Simulation summary

| Formula | Case | Theory | Remark | E(adsorbed products) − E(separated reactants) [eV] |
|---|---|---|---|---|
| amorphous HfO$_2$ with 6.7×10¹⁴ OH/cm² | reaction [C5H7O2]* + HfCpCl3 → Cl* + [C5H7O2]Hf(C5H5)Cl2* (HfCpCl3 = trichloro(cyclopentadienyl)hafnium) at a full inhibitor layer of acetylacetone (enol) (bound by Hacac + OH* → C5H7O2* + H2O; 3.3 per nm²), less one molecule per cell,, 1.19 nm² periodic slab model | HSE06-D3(BJ)//r²SCAN+rVV10 | not checked against measurements; in the adsorbed product the ligand only bridges to the surface; one patch of a glass that a learned potential made | -0.59 |